Simulation summary

| formula | space group | case | method | result |
|---|---|---|---|---|
| PtCuAl₂ | I4̄m2, #119 | - | DFT-r2SCAN | resistivity times mean free path, ρλ (in the basal plane) 12.42 10⁻¹⁶ Ω m²; resistivity times mean free path, ρλ (along c) 21.32 10⁻¹⁶ Ω m² |
| LaRu₂Zn₃ | P6/mmm, #191 | - | DFT-PBEsol | resistivity times mean free path, ρλ (in the basal plane) 25.50 10⁻¹⁶ Ω m²; resistivity times mean free path, ρλ (along c) 7.290 10⁻¹⁶ Ω m²; Poisson's ratio (Hill average) 0.380 |
| NbPd | P4/nmm, #129 | - | DFT-r2SCAN | resistivity times mean free path, ρλ (in the basal plane) 8.532 10⁻¹⁶ Ω m²; resistivity times mean free path, ρλ (along c) 15.81 10⁻¹⁶ Ω m² |
| RuCu₂Al₃ | P3̄m1, #164 | - | DFT-PBEsol | resistivity times mean free path, ρλ (in the basal plane) 12.21 10⁻¹⁶ Ω m²; resistivity times mean free path, ρλ (along c) 15.11 10⁻¹⁶ Ω m²; Poisson's ratio (Hill average) 0.318; longitudinal speed of sound in a polycrystal 6.124 km/s; transverse speed of sound in a polycrystal 3.162 km/s; elastic Debye temperature 448.5 K |
| Pd | Fm-3m | +1.5% biaxial strain in the (111) plane | DFT-PBEsol | resistivity times mean free path, ρλ (in the basal plane) 4.418 10⁻¹⁶ Ω m²; resistivity times mean free path, ρλ (along c) 3.476 10⁻¹⁶ Ω m²; energy relative to the unstrained cell 5.764 meV/atom; mean in-plane stress, positive in tension 4.148 GPa |
| CaInGe | P3m1, #156 | constrained to the BaInGe lattice | DFT-r2SCAN | resistivity times mean free path, ρλ (in the basal plane) 24.93 10⁻¹⁶ Ω m²; resistivity times mean free path, ρλ (along c) 18.15 10⁻¹⁶ Ω m² |
| HfTaN | P3m1, #156 | - | TM | resistivity times mean free path, ρλ (in the basal plane) 27.92 10⁻¹⁶ Ω m²; resistivity times mean free path, ρλ (along c) 20.36 10⁻¹⁶ Ω m² |
| BaAuSi | P6₃/mmc, #194 | - | DFT-PBEsol | resistivity times mean free path, ρλ (in the basal plane) 10.98 10⁻¹⁶ Ω m²; resistivity times mean free path, ρλ (along c) 49.35 10⁻¹⁶ Ω m²; Poisson's ratio (Hill average) 0.327; longitudinal speed of sound in a polycrystal 3.535 km/s; transverse speed of sound in a polycrystal 1.793 km/s; elastic Debye temperature 201.3 K |
| TaZnNi | P6₃/mmc, #194 | - | DFT-PBEsol | resistivity times mean free path, ρλ (in the basal plane) 17.79 10⁻¹⁶ Ω m²; resistivity times mean free path, ρλ (along c) 7.858 10⁻¹⁶ Ω m²; Poisson's ratio (Hill average) 0.371; longitudinal speed of sound in a polycrystal 4.715 km/s; transverse speed of sound in a polycrystal 2.135 km/s; elastic Debye temperature 299.4 K |
| SrAg₂Al | R3̄m, #166 | - | DFT-PBEsol | resistivity times mean free path, ρλ (in the basal plane) 8.889 10⁻¹⁶ Ω m²; Poisson's ratio (Hill average) 0.284; longitudinal speed of sound in a polycrystal 3.773 km/s; transverse speed of sound in a polycrystal 2.073 km/s; elastic Debye temperature 238.7 K |
| CaSc2In3 | P4/mmm | - | DFT-PBEsol | resistivity times mean free path, ρλ (in the basal plane) 15.99 10⁻¹⁶ Ω m²; resistivity times mean free path, ρλ (along c) 33.16 10⁻¹⁶ Ω m²; Poisson's ratio (Hill average) 0.324 |
| Au₂AgZn | P4/mmm, #123 | - | DFT-r2SCAN | resistivity times mean free path, ρλ (in the basal plane) 8.317 10⁻¹⁶ Ω m²; resistivity times mean free path, ρλ (along c) 11.06 10⁻¹⁶ Ω m² |